DFT results

| Crystal | Symmetry | System | Functional | Remark | Result |
|---|---|---|---|---|---|
| hafnium monosilicide | #62 | 0.2 at.% Si-rich | r²SCAN + dilute-defect thermodynamics | this method missed its lab check on diffusion in compounds; a lower path may exist | effective activation energy at 300 °C of diffusion by the Si antisite-vacancy pair, formation plus migration (along b) 3.10 eV; effective activation energy at 300 °C of diffusion by the Hf interstitial, formation plus migration (along b) 11.52 eV |
| bare α-Al2O3(0001) | - | N atom (bonded to 2 C and Zr, and to Al of the surface; one of 2 alike) of intact adsorbed ZrCp(NMe2)3, coverage 0.73 per nm² | r²SCAN+rVV10 | partly dissociated, with a bond stretched by over 18%; at best metastable, as a reacted form is lower | shortest bond length N-C 1.47 Å; longest bond length N-C 1.48 Å; bond length N-Zr 2.37 Å; bond length N-Al (to the surface) 1.91 Å; height above the adsorbate-free surface's top heavy atom 2.2 Å |
| aluminum | #225 | brittle cleavage along a (111) sheet of Mn solutes occupying Al lattice sites, Mn coverage 3.63 atoms nm⁻² or 1 per 4 primitive 1×1 cells, no net cell charge, cleavage through a 2.30 Å interlayer gap | r2SCAN | - | traction (at a rigid opening of 0.25 Å) 11.4 GPa; traction (at a rigid opening of 0.45 Å) 14.3 GPa; traction (at a rigid opening of 0.51 Å) 14.5 GPa; traction (at a rigid opening of 0.65 Å) 13.9 GPa; traction (at a rigid opening of 0.9 Å) 11.2 GPa; traction (at a rigid opening of 1.4 Å) 6.30 GPa |
| non-crystalline SiO$_2$ with 4.1 surface OH groups per square nanometer | - | (cyclopentadienyl)tris(dimethylamido)zirconium adsorbed, 1.45 nm² supercell | ωB97M-V//r²SCAN+rVV10 | not checked against measurements; one patch of a glass that a learned potential made; the slab has a lower form | molecular adsorption energy (negative if bound) -1.31 eV |
| O-doped GaN (P63mc, 2.08% of N sites substituted, 9.2×10²⁰ cm⁻³) | - | neutral dopants in a periodic supercell, undoped r2SCAN lattice parameters, without SOC | r2SCAN | not checked against measurements | Fermi level above the conduction band edge (undoped host with as many electrons in rigid bands) 1.173 eV; density of states at the Fermi level (undoped host with as many electrons in rigid bands) 1.7e+21 per eV per cm³ |
| ZB gallium arsenide | - | defect pair of H in an interstitial position and a missing As atom, minimum-energy configuration at every charge state | HSE06 | - | transition level above valence band (+2/0) 0.60 eV; pressure coefficient of the transition level's height above the valence band (+2/0) -69 meV/GPa; pressure coefficient of the transition level's depth below the conduction band (+2/0) 187 meV/GPa |
| wurtzite GaN with Sr on 8.33% of the cation sites and Ge on 8.33% of the cation sites | - | stress-free, one quasi-random Ga40Sr4Ge4N48 cell | r²SCAN+rVV10 | - | volume per cation site 23.84 Å³; c/a ratio 1.629; mean internal parameter u 0.3770 |
| Al$_2$SiO$_5$ (amorphous) | - | reaction Al-O + H2O → Al-OH + H-O of one molecule with one Al-O bond, for one representative 1.8 Å Al–O bond, attacked Al coordinated by 4 O, leaving O by 3 Al, at 123° and 127° to the breaking bond | r²SCAN+rVV10 | a learned potential made the glass; other bonds change too; the attacked bond doesn't fully break | zero-point correction to the transition-state energy (relative to the free gas and the empty glass) 0.05 eV; zero-point correction to the reaction energy (from the free gas and the empty glass) 0.14 eV |
| Ca-substituted m-phase HfO$_2$ (P21/c) with a Ca cation fraction of 6.25% and a compensating O-vacancy fraction of 3.12% | - | zero external stress, random alloy modelled by one Hf$_{30}$Ca$_2$O$_{62}$ SQS | HSE06 | not checked against measurements | mean optical permittivity 4.15 |
| pristine Ru(0001) | - | reaction RuO4 → RuO3* + O* at a full inhibitor layer of butanethiol (bound by BuSH → C4H9S* + ½ H2; 5.7 per nm²), 1.57 nm² supercell | rev-vdW-DF2//r²SCAN+rVV10 | not checked against measurements; the inhibitors move aside, over an unknown barrier | reaction energy (from the separated reactants to the adsorbed products) -2.72 eV |
| gas-phase dissociation HfCl2(OEt) → HfCl2 + OEt | - | - | ωB97M-V//ωB97X-D3(BJ) | not checked against measurements; a structure keeps a stray imaginary mode | bond dissociation energy at 0 K 5.07 eV |
| P on Se's site in free-standing monolayer 1T-SnSe2 | - | - | r²SCAN+rVV10 | the same atoms are lower as another defect; one charge is never the lowest in HSE06 (negative U); such values missed their lab check | transition level above valence band (+1/0) 0.61 eV; transition level below conduction band (+1/0) 0.49 eV; transition level relative to the vacuum level (+1/0) -5.72 eV |